Calculated properties

[r²SCAN] O-vacancy defect near the Hf0.5Zr0.5O2(100) (orthorhombic)/SiO2 (amorphous) interface, in orthorhombic Hf0.5Zr0.5O2, 0.3 Å from interface 1 (remark: one site in one model; shallow levels aren't counted): most stable charge state for EF at the valence band maximum of orthorhombic Hf0.5Zr0.5O2 = 2 e, lowest-energy charge state with the Fermi level at the conduction-band minimum of orthorhombic Hf0.5Zr0.5O2 = -2 e